First-principles data

Q: What does r²SCAN+rVV10 give for Cs₃Ce₂AcTe₆ (space group C2/m, No. 12)?
A: The conduction-band effective mass is 32.00 m0.

Task: estimate the DFT-r2SCAN result for rhombohedral GaMo₄S₈.
Answer: depth of the opposite-spin VBM below the overall VBM 0.09 eV and E_CBM(opposite spin) − E_CBM 1.03 eV

Task: estimate the DFT-r2SCAN result for EuCu (space group Pm-3m).
Answer: d_NN(Eu–Cu) 3.12 Å

Q: What does r²SCAN+U give for AgNiF₄ (space group Cmmm, No. 65)?
A: The net magnetic moment μ is 0.2 Bohr magnetons per atom.

Q: What does DFT-r2SCAN give for MgRh₃(SO₄)₆ (space group R3, No. 146)?
A: The bulk modulus B is 64.2 GPa.

Q: What does r²SCAN+rVV10 give for MgMn3Se4 (space group Pmn21)?
A: The heat of formation is -1.0 eV/atom.

Task: estimate the DFT-r2SCAN result for Pd3GaO6 (space group Cmmm).
Answer: intraband plasma frequency 1.59 eV, root-mean-square Fermi velocity 1.78 ×10⁵ m/s, bulk resistivity × electron mean free path 39.6 ×10⁻¹⁶ Ω m², minimum plasma frequency 0.82 eV, maximum plasma energy ħω_p 2.39 eV and resistivity–mean free path product along the best axis 19.7 ×10⁻¹⁶ Ω m²

Task: estimate the DFT-r2SCAN result for YIrAs (space group P-62m, No. 189).
Answer: ρλ product along the least favorable axis 65.4 ×10⁻¹⁶ Ω m²

Q: What does DFT-r2SCAN give for Ni₃Rh₂Ir₂ (space group C2/m, No. 12)?
A: The number of electrons in occupied 3d states per Ni atom is 8.7, the nickel 3d band centre (filled states only, Fermi level at zero) is -2.09 eV, the number of electrons in occupied 4d states per Rh atom is 8.2, the rhodium 4d band centre (filled states only, Fermi level at zero) is -3.32 eV, the number of electrons in occupied 5d states per Ir atom is 7.9 and the iridium 5d band centre (filled states only, Fermi level at zero) is -3.77 eV.

Q: What does DFT-r2SCAN give for SrPt₄Ga₂Al (space group R-3m, No. 166)?
A: The color coordinate L* is 84, the a* (CIELAB colour) is -2, the yellowness (b*) is 9 and the C*_ab is 9.

Q: What does r²SCAN+rVV10 give for Ba2MgSnSe5 (space group Cmc21)?
A: The d_NN(Sn–Se) is 2.51 Å, the d_NN(Mg–Se) is 2.56 Å and the d_NN(Ba–Se) is 3.18 Å.

Q: What does DFT-r2SCAN give for Sc₂PtSn (space group P4/mmm, No. 123)?
A: The total DOS at the Fermi energy calculated with SOC is 0.46 per eV per atom.